Computed values

With PBEsol, we obtain for neutral antisite molybdenum on the scandium sublattice (Mo$_{\mathrm{Sc}}$) in rhombohedral Al$_3$MoSc$_2$ (space group R$\bar{3}$m) (24-atom supercell, referenced to the pure elements) a formation energy E$_f$ of 1.62 eV.

With r2SCAN, we obtain for YPdAuZn5 (space group C2/m) (remark: doubtful: it includes the strain energy of another functional's geometry) an energy relative to the composition-weighted average of YAu$_2$Zn$_5$ and YPd$_2$Zn$_5$ in their Immm forms of 5.717 meV atom⁻¹.

With HSE06, we obtain for the neutral titanium vacancy (V$_{\mathrm{Ti}}$) (site 3 of 3) in orthorhombic Si$_8$Ti$_5$W$_3$ (space group Pmm2) (32-atom supercell) an average DOS within approximately ±0.4 eV of the Fermi level of 0.388 states/eV per atom.

With PBEsol, we obtain for B2 SmTl(110) (8.2 Å slab) a net magnetization of 2.98 μB per atom.

Calculations on the (001) surface of Nb6Mn5Ru (space group Immm) (19.4 Å film) with r2SCAN yield a surface energy σ of 2.86 J/m^2.

With v2-sregTM, we obtain for hexagonal BiCuYb(10$\bar{1}$0) (space group P6$_3$mc) (11.9 Å slab) (remark: 4f levels left out) a theoretical electronic band gap of 0.00 eV.

Calculations on an antimony-for-nickel substitution (Sb$_{\mathrm{Ni}}$) in CrB-type nickel monoboride (substitution level 1/12) with LDA yield an average DOS within approximately ±0.4 eV of the Fermi level of 0.467 states/eV per atom.

With r²SCAN+SOC, we obtain for tetragonal Rh$_2$ScSi (space group I4/mmm) (remark: doubtful: it includes the strain energy of another functional's geometry) a heat of formation of -1.01 eV atom⁻¹.